Simulation summary

The (11-20) surface plane of Hf2C (space group R-3m) (4.9 Å film) was studied in PBEsol, where its surface energy γ equals 2.93 J m⁻².
The (10-10) surface of ScAl5N6 (space group P31m) (9.6 Å film) was studied in LDA (remark: doubtful: it includes the strain energy of another functional's geometry), where its surface energy γ equals 2.60 J m⁻².
MoW3Ta3 (space group R3m) was studied in TM, where its electronic DOS in a window of about ±0.4 eV centered on the Fermi energy equals 0.616 states/eV per atom.
Within PBEsol, Tc2RbCsF12 (space group R-3m) is found to have a ΔH_mix relative to CsTcF6 (R-3m) and RbTcF6 (R-3m) of 1.058 meV per atom.